[r2SCAN+rVV10] clean Mo(110), N atom (in C4H12N2Ti; bonded to 2 C and Ti, and to Mo of the surface) of the adsorbed product of the step Ti(NMe2)3* → Ti(NMe2)2* + NMe2* (earlier: Ti(NMe2)4 dissociates at its bond to NMe2), areal coverage of 0.89 per square nanometer (remark: the product may have lower forms): shortest N–C bond length = 1.46 Å, largest bond length d(N–C) = 1.47 Å, N–Ti bond length = 2.05 Å, adsorbate–substrate bond distance d(N–Mo) = 2.25 Å, perpendicular height above the outermost heavy atom of the adsorbate-free substrate = 2.4 Å